Computed values

When N at a vacancy trap on the Ti sublattice of titanium diboride (space group No. 191) is calculated with PBEsol on rescaled r2SCAN geometries (remark: not checked against measurements), the log10 of the vacancy-to-host-atom ratio at which half of the nitrogen is trapped at 100 °C is -29.5, the log10 of the vacancy-to-host-atom ratio at which half of the nitrogen is trapped at 400 °C is -16.8 and the log10 of the vacancy-to-host-atom ratio at which half of the nitrogen is trapped at 800 °C is -10.8.